Computed values

LAK on r²SCAN geometries run on amorphous InGaZnO4 with a low mass density of 4.75 g cm⁻³, O atom (bonded to 2 In and 1 Zn; 3.92 Å from the defect) at interstitial H (charge -1; as a hydroxyl; nearest metals Ga at 2.3 Å, In at 2.6 Å, Zn at 3.0 Å, Ga at 3.1 Å and In at 3.1 Å) (remark: such values missed their lab check; a learned potential made the glass; metals trap two of the electrons, and in HSE06 such forms are almost never as stable as charge +1) finished: nuclear quadrupole coupling constant C_Q of ¹⁷O = 4.62 MHz